Calculated properties

Copper diffusing by the vacancy mechanism in Pd2Si (P-62m) (Pd sublattice, paired with V_Pd, rich limits at the elemental references or the onset of spontaneous vacancy formation, other compounds not considered) was studied in r2SCAN (remark: this method missed its lab check; diffusion in real samples may be far faster), where its Q with thermal equilibrium vacancies (Pd-rich limit) equals 2.45 eV and its Q with thermal equilibrium vacancies (Si-rich limit) equals 1.41 eV. a shorted capacitor of wurtzite AlN (0001) between Nb(111) electrodes (8 cation planes thick, bcc Nb strained to fit the film, abrupt single-domain model, at the interface that the polarization points toward) was studied in r²SCAN+rVV10 (remark: not checked against measurements; an electrode reconstructed; the film reconstructed here), where its distance between the film's outermost cation plane and the first electrode plane equals 2.01 angstrom, its vertical buckling in the electrode's terminating layer at the interface equals 0.00 angstrom, its σ_Bader (electrode half next to the interface) equals -0.63 e/nm², its average Bader charge of the film's outermost N atoms equals -2.40 e and its signed distance from the film's outermost cation plane to its outermost nitrogen atom (outward positive) equals -0.55 angstrom. An interstitial copper atom in ordered Mg0.125Zn0.875Se (F-43m) (alloy with ordered site occupancies) was studied in r2SCAN, where its copper Bader net charge at a total defect charge of +1 equals 0.41 e. outward diffusion of F at the stepped Rh(211) surface (1.4 F atoms/nm², from its most stable site 2.15 to 4.3 Å deep to that up to 2.15 Å deep) was studied in RPBE on rescaled rev-vdW-DF2 geometries (remark: not checked against measurements; metastable, as a structure with a displaced host atom lies lower; the saddle leads to a state with a displaced host atom; not the effective barrier, as the route passes a lower minimum that would trap the atom), where its energy of the saddle point relative to the starting site, without zero-point energy equals 0.12 eV. The reaction Si-O + H2 → Si-H + H-O of one molecule with one Si-O bond in amorphous ZrSiO4 (at one 1.59 Å bond picked for a low transition state, with the attacked Si bonded to 4 O, and the leaving O to 1 Si and 1 Zr at an angle of 126° to the bond, at the transition state) was studied in r²SCAN+rVV10 (remark: a learned potential made the glass; other bonds change too; the highest of 2 saddles; the attacked bond doesn't fully break), where its attacked-Si Bader charge equals 3.23 e, its Bader effective charge of the departing O atom equals -1.47 e, its Bader charge of the molecule's attacking hydrogen equals -0.55 e and its partial charge (Bader) on the transferred H equals 0.66 e. A Sn atom (bonded to 4 N, and to 2 O of the surface) of intact adsorbed Sn(NMe2)4 on pristine monoclinic HfO2(-111) (surface coverage 0.76 nm⁻²) was studied in HSE06 ΔSCF on r²SCAN+rVV10 geometries (remark: its lab check passed, but had no case like this; its calibration, in a metal, may not carry over), where its binding energy E_b of the tin 3d5/2 level with respect to the vacuum level of the surface without adsorbates (calibrated to one measured line) equals 491.20 eV. Within r²SCAN ΔSCF on r²SCAN+rVV10 geometries, a surface Si atom (bonded to F and 3 Si, and to N of the adsorbate; 1.3 Å below the adsorbate-free surface's top heavy atom) beside intact adsorbed pyridine on F/Si(111) (1 ML, one F on each top Si) (surface coverage 0.87 nm⁻²) (remark: an idealized termination) is found to have a binding energy E_b of the silicon 2p3/2 level with respect to the vacuum level of the surface without adsorbates (calibrated to one measured line) of 107.33 eV, a Si 2p3/2 core-level shift with respect to the substrate line of 1.34 eV, a Si 2p3/2 CLS in the initial-state approximation, relative to the substrate peak of 1.01 eV and a relaxation contribution to the Si 2p3/2 chemical shift with respect to the substrate peak of 0.33 eV. the reaction [Sn(C3H2O4)(OH)2(H2O)2] + C3H4O4 ⇌ [Sn(C3H2O4)2(H2O)2] + 2 H2O in aqueous solution (ligand, in any protonation state: malonate) was studied in LC-ωPBE-D3(BJ)/SMD//B3LYP-D4 with no outer waters (remark: not checked against measurements, and ωB97M-V/SMD's mean absolute error on binding constants is 9.3 log units), where its base-10 logarithm of the equilibrium constant at 25 °C equals 2.1. Within HSE06 on r²SCAN geometries, an O atom (neighbours Ga at 1.91 Å (which has 4 O), In at 2.08 Å (4 O), In at 2.22 Å (5 O), In at 2.38 Å (6 O); 2.84 Å from the defect) at an O vacancy holding one H (charge +1; as H on metal; the missing O was bonded to 4 In; nearest metals In at 2.1 Å, In at 2.2 Å, In at 2.6 Å, In at 2.6 Å and In at 3.7 Å) in a-InGaZnO (In:Ga:Zn = 3:1:1) (remark: such values missed their lab check; a learned potential made the glass) is found to have an oxygen-17 quadrupolar coupling C_Q of -2.86 MHz and an electric-field-gradient (EFG) asymmetry η of 0.70. Within dielectric-dependent r²SCAN hybrid on r²SCAN geometries, Cd on Ga's site at the As core of the 30° Shockley partial in GaAs (F-43m) (Burgers vector 1/6⟨112⟩, line along ⟨110⟩, glide plane (111), core structure: glide set, with its core atoms paired along the line, one defect per 16.0 Å of line) (remark: the same calculation in r2SCAN missed its lab check in Si; includes the potential of a charged line, which depends on the cell) is found to have a binding energy to the dislocation in charge state -1 (positive = attractive) of 0.58 eV. An interstitial nitrogen atom in diamond (C) (spin state with total moment 0 μB for defect charge +1 and 1 μB for defect charge 0) was studied in HSE06, where its (+1/0) thermodynamic transition level above the valence band edge equals 0.73 eV and its (+1/0) thermodynamic transition level below the conduction band edge equals 4.56 eV. Within r²SCAN+rVV10, CaTiO3 perovskite (1 W_Ti + 1 Ca vacancy per 8 f.u.) (most stable of the configurations tested, unstressed, P1 space group) (remark: not checked against measurements) is found to have an effective coordination number of Ti of 5.8, a maximum atomic displacement of Ti relative to its ideal position of 0.15 angstrom, a mean tungsten–ligand distance of 1.909 angstrom, a shortest W–X bond (X = any bonded atom) of 1.853 angstrom, an effective coordination number of W of 5.9 and a maximum atomic displacement of W relative to its ideal position of 0.09 angstrom.